First-principles data

TaNBr in Cmmm, No. 65, under 6 GPa
functional: revPBE
volume: 17.0 Å³ per atom

InAlS₃ in Cm, No. 8, under uniaxial strain of -1% in the [010] direction
functional: LDA
remark: doubtful
hole mass (harmonic mean over directions): 0.754 m_e